Calculations on a surface Rh atom (bonded to H and 9 Rh, and to C of the adsorbate; 0.1 Å above the adsorbate-free surface's top heavy atom) beside the adsorbed product of the step AlMe3 → AlMe2* + Me* on pristine Rh(111) (1.01 nm⁻² coverage) with PBEsol ΔSCF on r²SCAN+rVV10 geometries (remark: its lab check passed, but had no case like this; the product may have lower forms) yield an EB(Rh 3d5/2) (EF = 0, calibrated to one experimental line) of 307.04 eV and a Rh 3d5/2 binding energy shift relative to the substrate peak of -0.18 eV.